We ran r2SCAN on an O atom (bonded to 2 In and 1 Ga; 2.91 Å from the defect) at an O vacancy (charge 0; the missing O was bonded to 1 In, 1 Ga and 2 Zn; nearest metals Ga at 1.5 Å, Zn at 1.5 Å, In at 2.2 Å, Zn at 2.5 Å and Zn at 3.6 Å) in a-InGaZnO4 model prepared by cooling at 3 K/ps (remark: not checked against measurements; a learned potential made the glass; with the core hole its sign may differ) and found that its O 1s binding energy shift without final-state effects, relative to the O average in the defect-free film is 0.15 eV and its initial-state ΔBE(O 1s) vs. the same atom without the defect is -0.14 eV.